First-principles data

Q: What does rev-vdW-DF2 give for neutral Rh on the Ge site in GePtRh (F4̄3m) (24-atom supercell)?
A: The near-Fermi-level density of states (DOS, window half-width ≈ 0.4 eV) is 0.571 states/eV per atom.

Q: What does HSE06 give for a neutral N interstitial in Pd6InSb (P-6m2) (24-atom cell)?
A: The near-Fermi-level density of states (DOS, window half-width ≈ 0.4 eV) is 0.301 states/eV per atom.